DFT results

[r2SCAN+rVV10] NiSi2(111) (Fm-3m) on an Y2Si2O7(110) (C2/m) substrate: minimum interfacial distance = 1.74 angstrom, dipole potential step across the interface = 1.28 eV
[r2SCAN+rVV10] InSb(110) (F-43m) on a MgWO4(010) (P2/c) substrate: W_sep = 0.241 J/m^2, minimum interfacial distance = 3.04 angstrom, dipole potential step across the interface = -0.174 eV
[HSE06 with r2SCAN's spin-orbit shift] MoSeS/Mo0.75W0.25S2 bilayer: theoretical band gap of Mo0.75W0.25S2 = 2.06 eV, theoretical band gap of MoSeS = 1.94 eV
[r2SCAN+rVV10 with HSE06 band edges] CH on PtTeS (remark: unreliable, as it has next to no gap; this method failed a lab check: barrier for holes): E_v(PtTeS) - E_v(CH) = -0.457 eV